{"formula": "rhombohedral Ba₃Ru₂IrO₉", "sg": "R3̄m, #166", "case": "(101̄1) surface", "xc": "r2SCAN", "work function φ [eV]": 2.90}
{"formula": "tetragonal PrBi₂AuO₄", "sg": "P4/mmm, #123", "xc": "r2SCAN+rVV10", "remark": "4f moments left out", "total magnetic moment per atom [μ_B/atom]": 0.00}
{"formula": "orthorhombic CuHg₂AlSe₄", "sg": "Pmn2₁, #31", "xc": "HSE06+D3", "total magnetic moment per atom [μ_B/atom]": 0.00}
{"formula": "monoclinic Ca₂PdGa₃", "sg": "Cm, #8", "case": "neutral vacant palladium site", "xc": "r2SCAN", "vacancy-induced change in total magnetic moment [μB]": 0.00}
{"formula": "Lu31AlO32(O2)16", "sg": "Cm", "xc": "r2SCAN", "cell volume per atom [Å³/atom]": 12.0}
{"formula": "monoclinic YZr₁₅Si₁₆", "sg": "Cm, #8", "xc": "r2SCAN", "cell volume per atom [Å³/atom]": 17.9}
{"formula": "tetragonal InGa₁₆Al₁₅As₃₂", "sg": "I4̄2m, #121", "case": "(103) surface", "xc": "r2SCAN", "remark": "may be polar", "specific surface energy [J m⁻²]": 1.03}
{"formula": "NiAs-type palladium monotelluride", "xc": "r2SCAN+rVV10", "remark": "with most of the surface rearranged", "elongation of the Wulff shape": 1.17, "particle flatness (Wulff model)": 1, "average surface energy γ_avg of the Wulff particle [J m⁻²]": 0.65, "formation energy E_f of 5 nm NPs [eV atom⁻¹]": -0.249, "sphericity of the equilibrium crystal shape": 0.93}
{"formula": "antiperovskite trisodium oxybromide", "xc": "HSE06", "calculated VBM–CBM gap [eV]": 3.44}
{"formula": "A15 trimolybdenum silicide", "case": "(110) surface", "xc": "r2SCAN", "specific surface energy [J m⁻²]": 2.77}
{"formula": "C-type scandium oxide", "xc": "PBE0", "calculated direct gap E_g^dir [eV]": 6.47, "theoretical density [g/cm³]": 3.86, "E_hull (compound itself excluded from the hull) [meV per atom]": -992, "measured": "band gap 6.0 eV (cubic), density 3.88 g/cm³"}
{"formula": "In4GeSe4", "sg": "Pa-3", "case": "(201) surface", "xc": "r2SCAN+rVV10", "specific surface energy [J m⁻²]": 0.69}
{"formula": "Cu2NiTeO6", "sg": "I212121", "xc": "r2SCAN+U", "cell volume per atom [Å³/atom]": 10.9}
{"formula": "triclinic PdZr₁₅O₃₂", "sg": "P1, #1", "xc": "r2SCAN", "total magnetic moment per atom [μ_B/atom]": 0.00}
{"formula": "Cu10Hg3Zn2Ge5S20", "sg": "C2", "xc": "r2SCAN", "formation energy per atom [eV atom⁻¹]": -0.45}
{"formula": "monoclinic Y₅ScN₆", "sg": "C2/m, #12", "xc": "HSE06", "calculated direct gap E_g^dir [eV]": 1.56}
{"formula": "rhombohedral Ba₄HfO₆", "sg": "R3̄c, #167", "case": "site: Ba1", "xc": "an estimate of Ce³⁺'s light (r2SCAN+U ΔSCF and a learned potential's force constants, scaled to measurement)", "estimated photon energy of 5d → 4f emission from trivalent cerium [eV]": 1.92}
{"formula": "Zr3GaN", "sg": "Cmcm", "xc": "r2SCAN+rVV10", "elongation of the Wulff shape": 1.05, "particle flatness (Wulff model)": 1.028, "relative area of the most exposed facet family in the Wulff construction [%]": 31, "average surface energy γ_avg of the Wulff particle [J m⁻²]": 2.21, "formation energy E_f of 5 nm NPs [eV atom⁻¹]": -0.927, "sphericity of the equilibrium crystal shape": 0.94}
{"formula": "rhombohedral Zr₃TiC₂", "sg": "R3m, #160", "xc": "r2SCAN", "total magnetic moment per atom [μ_B/atom]": 0.00}
{"formula": "orthorhombic ErNiGeSi₂", "sg": "Cmmm, #65", "xc": "r2SCAN", "cell volume per atom [Å³/atom]": 16.4}
{"formula": "tetragonal CuAgAu₂", "sg": "P4/mmm, #123", "case": "(101) surface", "xc": "LDA", "specific surface energy [J m⁻²]": 1.41}
{"formula": "Ba2La2O5", "sg": "Cmce", "xc": "r2SCAN", "self-trapped hole level depth [eV]": 1.43, "self-trapping energy of the hole polaron [eV]": 0.489}
{"formula": "langasite-type STGS", "xc": "HSE06", "total magnetic moment per atom [μ_B/atom]": 0.00}
{"formula": "orthorhombic Sc₂Ge", "sg": "Pnma, #62", "case": "(103) surface", "xc": "r2SCAN+rVV10", "specific surface energy [J m⁻²]": 1.62}